{"formula": "BaSb2B4O12", "sg": "No. 15", "case": "negative charge carriers (e⁻)", "xc": "r2SCAN + SOC", "Seebeck coefficient at 600 K (doping 1e+21 per cm³) [μV/K]": -40}
{"formula": "Hf3Rh2Au3", "sg": "No. 189", "xc": "DFT-r2SCAN", "field gradient Vzz (Au) [×10²¹ V/m²]": 31.2, "field gradient's asymmetry (Au)": 0.21, "quadrupole coupling size (Au) [MHz]": 412, "highest NQR line (Au) [MHz]": 208}